With PET-OMat-S (machine-learned potential), we obtain for TiTaSi2 (space group P2/m) a formation energy of -0.19 eV per atom. With HISS, we obtain for Zr6ScGa2P3 (space group #12) a calculated band gap of 0.00 eV. Calculations on Sc2InYN4 (space group #65) with r2SCAN meta-GGA yield a formation energy of -1.50 eV per atom. With HSE06 hybrid DFT, we obtain for Ti6TaSiC4 (space group #187) a lowest optical phonon at the zone centre (negative if imaginary) of 36.14 cm⁻¹.